We ran r2SCAN meta-GGA on Sr₃Pt₂Ga₃ [Cmcm, no. 63] and found that its 400–700 nm absorption cross section per volume of a sphere in water in the small-particle limit is 26 μm²/μm³ and its 700–1350 nm absorption cross section per volume of a sphere in water in the small-particle limit is 7.1 μm²/μm³.
We ran r2SCAN meta-GGA on SrCeNi₂Ge₄ [Amm2, no. 38] and found that its plasma frequency ωp is 3.03 eV, its rms band velocity at the Fermi level is 3.93 ×10⁵ m/s, its λ × ρ0 is 23.0 ×10⁻¹⁶ Ω m², its smallest intraband plasma frequency is 2.44 eV, its maximum plasma frequency is 3.43 eV and its ρλ product along the best axis is 19.3 ×10⁻¹⁶ Ω m².